First-principles data

crystal, symmetry, case, method, remark, result
WPt2, I4/mmm, on the lattice of TaPt2, r²SCAN, -, lowest optical phonon at the zone centre (negative if imaginary) 38.52 cm⁻¹
BaSrPtSi, R3m, -, GGA-PBEsol, -, "resistivity times mean free path, ρλ (in the basal plane) 26.87 10⁻¹⁶ Ω m²; Poisson's ratio (Hill average) 0.327"
HfV2AlIn3, Fmm2, -, DFT-LDA, doubtful: it includes the strain energy of another functional's geometry, energy of mixing from HfV2In4 and HfV2Al4 in the I4/mmm structure 13.99 meV/atom
ordered AuAlS0.5Se1.5, C2, -, r2SCAN50, -, volume 23 Å³ per atom
In4Al2NAs5, Pm, lattice fixed to that of In4Al2NP5, r²SCAN, without LO-TO splitting, top optical phonon 540 cm⁻¹
AlB2N3, P3m1, biaxially strained by +2% in the (11-20) plane, r²SCAN, -, strain normal to the (11-20) plane -0.878 %
ZrIrCu, Cmcm, -, r²SCAN, -, volume 16 Å³ per atom
Rb2SeCl6, Fm-3m, lattice fixed to that of Rb2SnCl6, DFT-LDA, -, calculated band gap 2.5 eV
SrCa2Zn, P4/mmm, -, PET-OMat-S (machine-learned potential), -, elastic constant C44 12.83 GPa; Poisson's ratio (Hill average) 0.228; longitudinal speed of sound in a polycrystal 3.623 km/s; transverse speed of sound in a polycrystal 2.151 km/s; elastic Debye temperature 214.7 K
GeSc2Te4, R3m, -, r2SCAN+rVV10, -, lowest optical phonon at the zone centre (negative if imaginary) 29.26 cm⁻¹
WMo2, Fmmm, on the lattice of NbMo2, PBEsol+DMFT, -, largest lasting moment of a d shell in the paramagnet 0.098 μB; largest instantaneous moment of a d shell 1.747 μB; mass enhancement of the quasiparticles 1.076
ordered Sc0.75Al0.25N, Pm-3m, under 15 GPa, r²SCAN, -, lattice constant a 4.333 Å; density 4.446 g/cm³; mean distance to the nearest neighbour 2.167 Å; shortest distance from Sc to its first shell of neighbours 2.167 Å; longest distance from Sc to its first shell of neighbours 2.167 Å; change in volume -5.862 %